Computed values

formula, system, functional, remark, passivation reaction energy (negative if exothermic) exchanging atoms with H2 molecules and N2 molecules (Fermi level at mid-gap of Si) [eV], passivation reaction energy (negative if exothermic) from NH3 (Fermi level at mid-gap of Si) [eV]
a regular Si-Si bond with added H and NH2 near the interface of SiO2 on Si(001) (model 2), 1.9 Å into the Si from interface 1, HISS, one site in one model; a lower structure may be missing; not checked against measurements, -1.12, 0.11